DFT results

Compound; System; Functional; Remark; In 3d XPS binding energy shift vs. the mean over In atoms in the defect-free film [eV]
amorphous InGaZnO4 of low density (5.24 g/cm³); "In atom (with a share of the trapped electrons; neighbours O at 2.15, 2.23 and 2.40 Å; nearest metal Zn at 2.63 Å; 3.1 Å from the defect) at interstitial H (charge -1; as a hydroxyl; nearest metals Zn at 2.4 Å, Zn at 2.5 Å, Zn at 2.6 Å, In at 3.1 Å and Ga at 3.3 Å)"; LAK ΔSCF on r²SCAN geometries; "not checked against measurements; a learned potential made the glass; metals trap two of the electrons, and in HSE06 such forms are almost never as stable as charge +1; includes a lasting rearrangement of the glass; without the cell's charged background, about 0.2 eV higher per unit of positive charge"; -0.04